Q: What does optB88-vdW//rev-vdW-DF2 give for the reaction Mo((CH3)3CN)2(N(CH3)2)2* → Mo((CH3)3CN)2(CH3NCH2)(N(CH3)2)* + H* on Mo(110) precovered with 4.6 O per nm² (surface cell area 1.75 nm²) (remark: the same calculation in rev-vdW-DF2 missed its lab check on clean surfaces' barriers)?
A: The activation energy from the adsorbed reactant is 0.52 eV, the ETS relative to the gas-phase reactant is -3.65 eV and the change in transition-state energy from the clean surface, with both energies relative to the gas is 0.54 eV.

Task: estimate the rev-vdW-DF2 result for CH2C(C)C(CH)CH2* → CH2C(C)C(C)CH2* + H* on Ru(10-15) (remark: this method missed its lab check).
Answer: activation energy from the adsorbed reactant 0.38 eV